DFT results

According to GGA-PBE, TmFe2Si2 in I4/mmm (remark: doubtful) has a density of states within about 0.4 eV of the Fermi level of 1.893 states/eV per atom and a spin polarisation near the Fermi level of -46.46 %.

According to r²SCAN, BaCaZrNbO6 in Amm2 (2 + 2 superlattice) has a density of states within about 0.4 eV of the Fermi level of 0.141 states/eV per atom.

At the LDA level, L10 CuNi (1:1 superlattice) (remark: doubtful) shows a density of states within about 0.4 eV of the Fermi level of 1.062 states/eV per atom.

Experiment gives Cu (Fm-3m) a plasma energy of 9.3 eV (bulk, Drude parameter). At the RPBE level, copper (Cu) in Fm-3m shows a density of states within about 0.4 eV of the Fermi level of 0.308 states/eV per atom, a Drude plasma energy (mean over directions) of 8.861 eV and a resistivity times mean free path, ρλ (mean over directions) of 6.781 10⁻¹⁶ Ω m².

At the r²SCAN level, Ga3AsSb2 in P3m1 (remark: doubtful) shows a density of states within about 0.4 eV of the Fermi level of 0.029 states/eV per atom.

According to WC, ordered Ga0.5Al0.5Bi in P3m1 has a density of states within about 0.4 eV of the Fermi level of 0.088 states/eV per atom.

According to WC, CoPt2Cu3 in P3m1 has a density of states within about 0.4 eV of the Fermi level of 0.685 states/eV per atom, a spin polarisation near the Fermi level of -47.31 % and a largest spin moment on one atom of 1.840 μB.

According to optB88-vdW, C15 HfNi2 in Fd-3m has a density of states within about 0.4 eV of the Fermi level of 0.798 states/eV per atom.